First-principles data

CdMg4O5 [I-4m2], O-site N (site 3 of 3), doped with 20% nitrogen / PBEsol+D3(BJ) / net spin magnetic moment per cell: 1 μ_B / largest local spin magnetic moment μ_spin: 0.775 μ_B
Ba2BiTaO6 [R-3], Si substituting for Bi, 1 in 4 / DFT-PBE (remark: doubtful) / net spin magnetic moment per cell: 1 μ_B / largest local spin magnetic moment μ_spin: 0.267 μ_B
MgZnGeO4 [Imma], O-site F (next to 1 Ge, 1 Mg and 2 Zn), 1 of 16 replaced / DFT-PBEsol (remark: doubtful) / net spin magnetic moment per cell: 0.235 μ_B / largest local spin magnetic moment μ_spin: 0.033 μ_B
Ge3N4 [I-43d], C substituting for N, 6.25% C / DFT-PBE / net spin magnetic moment per cell: 1 μ_B / largest local spin magnetic moment μ_spin: 0.365 μ_B
GaAl2B2As5 [Imm2], neutral As vacancy (next to 2 B and 2 Ga), 50-atom cell / r²SCAN+D3(BJ) / net spin magnetic moment per cell: 1 μ_B / largest local spin magnetic moment μ_spin: 0.194 μ_B
Pb2FeTaO6 [Fm-3m], neutral Fe-on-Ta antisite, 40-atom cell / DFT-r2SCAN (remark: not the ground state) / net spin magnetic moment per cell: 23 μ_B / largest local spin magnetic moment μ_spin: 3.984 μ_B
ScB3O6 [C2], Sc-site Pb, 1 of 4 replaced / optB86b-vdW / net spin magnetic moment per cell: 1 μ_B / largest local spin magnetic moment μ_spin: 0.252 μ_B
GaAl4P5 [Cm], neutral Cu interstitial, 30-atom cell / DFT-PBE (remark: doubtful) / net spin magnetic moment per cell: 0.233 μ_B / largest local spin magnetic moment μ_spin: 0.027 μ_B
CdZn4S4Se [Imm2], neutral Zn monovacancy (site 4 of 4), supercell of 30 atoms / DFT-PBEsol (remark: doubtful: the moment doesn't fit the electron count, so bands are partly filled on this k-mesh) / net spin magnetic moment per cell: 0.614 μ_B / largest local spin magnetic moment μ_spin: 0.094 μ_B
trigonal Se [P3221], Sb substituting for Se, 1 in 27 / PBE+D3 (remark: doubtful) / net spin magnetic moment per cell: 0.000 μ_B / largest local spin magnetic moment μ_spin: 0.000 μ_B
Mo4SeS3Te4, Mo-site Ta (next to 2 S, 1 Se and 3 Te) in a sheet, 1 of 16 replaced / DFT-r2SCAN / net spin magnetic moment per cell: 1 μ_B / largest local spin magnetic moment μ_spin: 0.137 μ_B
CdS [I-4m2], Cd-site Mn, 25% Mn-doped, under +2% (001) epitaxial strain / PBEsol+U / net spin magnetic moment per cell: 5 μ_B / largest local spin magnetic moment μ_spin: 4.519 μ_B
Si5GeN8 [Pm], C substituting for N (site 8 of 8), 6.25% C / DFT-r2SCAN / net spin magnetic moment per cell: 0.999 μ_B / largest local spin magnetic moment μ_spin: 0.389 μ_B
SnGeS2, Sn-site Al in a sheet, doped with 25% aluminum / DFT-PBE / net spin magnetic moment per cell: 1 μ_B / largest local spin magnetic moment μ_spin: 0.162 μ_B
alpha-TiNBr [Pmmn], neutral H interstitial, supercell of 24 atoms / PBE+D3(BJ) (remark: doubtful) / net spin magnetic moment per cell: 0.000 μ_B / largest local spin magnetic moment μ_spin: 0.000 μ_B
W2Mo2S7Te [P3m1], neutral Mo vacancy (next to 3 S and 3 Te), 36-atom cell / DFT-r2SCAN (remark: doubtful) / net spin magnetic moment per cell: 0.320 μ_B / largest local spin magnetic moment μ_spin: 0.105 μ_B
Mg2Sn3O8 [P63mc], neutral Mg vacancy (4-fold site), 26-atom cell / r²SCAN+D3(BJ) / net spin magnetic moment per cell: 2 μ_B / largest local spin magnetic moment μ_spin: 0.557 μ_B
SiGe3O8 [C2], O-site Cl (site 2 of 4), doped with 12.5% chlorine / DFT-PBE / net spin magnetic moment per cell: 1 μ_B / largest local spin magnetic moment μ_spin: 0.118 μ_B
Bi2FeAlO6 [R3], Bi-site Cd (site 2 of 2), 1 of 6 replaced / DFT-PBE / net spin magnetic moment per cell: 12 μ_B / largest local spin magnetic moment μ_spin: 3.963 μ_B
VOCl [Pmmn], neutral Cl monovacancy, 24-atom supercell at +1.5% (001) epitaxial strain / rVV10 / net spin magnetic moment per cell: 17 μ_B / largest local spin magnetic moment μ_spin: 1.661 μ_B
rutile MgF2 [P42/mnm], neutral Mg vacancy, 24-atom cell / PBEsol+D3(BJ) (remark: doubtful) / net spin magnetic moment per cell: 1.999 μ_B / largest local spin magnetic moment μ_spin: 0.312 μ_B
GaSe, Ga-site Pb in a sheet, in-plane εxx = εyy = +2%, 1/18 substitution / DFT-PBE (remark: doubtful) / net spin magnetic moment per cell: 0.500 μ_B / largest local spin magnetic moment μ_spin: 0.078 μ_B
Hf4S5ClSe2 [Cm], closely spaced dopants / r²SCAN+D3(BJ) (remark: doubtful: the moment doesn't fit the electron count, so bands are partly filled on this k-mesh) / net spin magnetic moment per cell: 0.667 μ_B / largest local spin magnetic moment μ_spin: 0.044 μ_B
InGa3Te2Se2 [P3m1], Ga-site Pb (site 2 of 3), 1 of 12 replaced / DFT (LDA) (remark: doubtful: the moment doesn't fit the electron count, so bands are partly filled on this k-mesh) / net spin magnetic moment per cell: 0.556 μ_B / largest local spin magnetic moment μ_spin: 0.109 μ_B